First-principles data

Within r²SCAN+rVV10, the reaction S-S + HBr → S-Br + H-S of one molecule with one S-S bond in amorphous-phase GeS2 (at one 2.06 Å bond picked as typical, with the attacked S bonded to 1 S and 1 Ge, and the leaving S to 1 S and 1 Ge at an angle of 102° to the bond, before the molecule comes) (remark: a learned potential made the glass) is found to have a Bader atomic charge Q of the attacked sulfur centre of -0.32 e and a net atomic charge of the leaving S from Bader analysis of -0.32 e.